DFT results

Within PET-MAD-S 1.6 (machine-learned potential), GaAlB2Sb4 (Cm) is found to have an elastic Debye temperature θ_D of 343.9 K.
Within PET-OMat-S (machine-learned potential), monoclinic Al₂AuMg₄Pt₃ (#5) is found to have an elastic Debye temperature θ_D of 255.7 K.
monoclinic GaN₃Sc₂ (#11) was studied in r²SCAN, where its elastic Debye temperature θ_D equals 732.4 K.
tetragonal Sc₂Zn (#139) was studied in GGA-PBEsol, where its elastic Debye temperature θ_D equals 379.7 K.
Within vdW-DF2, tetragonal AsBaBrMg (#129) is found to have an elastic Debye temperature θ_D of 182.3 K.
Within GFN1-xTB (tight binding), orthorhombic ordered GaP₀.₈As₀.₂ (#44) is found to have an elastic Debye temperature θ_D of 357.6 K.
Within GGA-PBEsol, Cs2Pb2STe2 (C2/m) is found to have an elastic Debye temperature θ_D of 79.94 K.
Within GGA-PBEsol, tetragonal Al₂AuZr (#123) is found to have an elastic Debye temperature θ_D of 369.2 K.
Within r²SCAN, Ga3BN2P2 (P-4m2) is found to have an elastic Debye temperature θ_D of 630.7 K.
Within GGA-PBEsol, orthorhombic MoPt₄Zr (#47) is found to have an elastic Debye temperature θ_D of 340.0 K.
Within GGA-PBEsol, ZrCdZn2 (F-43m) is found to have an elastic Debye temperature θ_D of 203.7 K.
Within GGA-PBEsol, rhombohedral GeLaSeY (#160) is found to have an elastic Debye temperature θ_D of 273.7 K.